[r²SCAN] Ca2MgRu2 in Immm (remark: without LO-TO splitting): top zone-centre optical mode = 321 1/cm